Simulation summary

Ca9Pd6H2 (calcium palladium hydride) (#148); r2SCAN; net spin moment: 0.00 μ_B/atom
Ta3RuSn2C (Fd-3m); PBEsol; net spin moment: 0.00 μ_B/atom
CoSc5Se5 (cobalt scandium selenide) (#12); PBEsol; net spin moment: 0.00 μ_B/atom
Ni2GaGe3 (nickel gallium germanide) (#224); r2SCAN; net spin moment: 0.00 μ_B/atom
ErBO3 (#167); r2SCAN (remark: 4f moments left out); net spin moment: 0.00 μ_B/atom
Ba2Fe2As4O11 (#140); r²SCAN+U; net spin moment: 0.00 μ_B/atom
Ag3Zn4 (P63/m); r2SCAN; net spin moment: 0.00 μ_B/atom
3R-NbS2; vdW-DF3-opt2; net spin moment: 0.00 μ_B/atom
TiNbHgB3 (P-3m1); r2SCAN; net spin moment: 0.00 μ_B/atom
CuAl3O6 (copper aluminum oxide) (#148); r2SCAN (remark: the magnetic order is undecided); net spin moment: 0.20 μ_B/atom
Sr2CaF6 (strontium calcium fluoride) (#164); r²SCAN+rVV10; net spin moment: 0.00 μ_B/atom
Ti4Co7Si4 (titanium cobalt silicide) (#115); r2SCAN (remark: the magnetic order is undecided); net spin moment: 0.34 μ_B/atom